We ran r2SCAN on CsAlBiH in P3m1 and found that its lowest zone-centre optic mode frequency (negative when imaginary) is 57.42 cm⁻¹.